Interstitial chlorine in Ge$_4$SeS$_3$ (P$\bar{1}$) (ordered phase of the alloy) was studied in DD-RSH-CAM (remark: this charge state isn't settled), where its nearest-neighbour Cl–Ge distance, charge state +1 equals 2.12 Å and its nearest-neighbour Cl–Ge distance, charge state -1 equals 2.22 Å.